glassy InGaZnO4, Ga atom (bonded to 4 O; 2.59 Å from the defect) at interstitial H (charge -1; as H on metal; nearest metals In at 1.9 Å, In at 2.2 Å, Ga at 2.6 Å, Ga at 2.6 Å and Zn at 2.8 Å) by HSE06 on r2SCAN geometries (remark: such values missed their lab check; a learned potential made the glass; usually not the lowest form at this charge) => quadrupole coupling C_Q of ⁷¹Ga -10.4 MHz